DFT results

Calculations on a Ga-on-Si substitution (GaSi) (site 2 of 3) in ordered Sn₀.₄Si₀.₆C (space group R3m, No. 160) (1 in 9) with PBE yield a theoretical widest DOS gap near the Fermi level E_F of 1.141 eV and a theoretical HOMO-LUMO gap of 0.000 eV.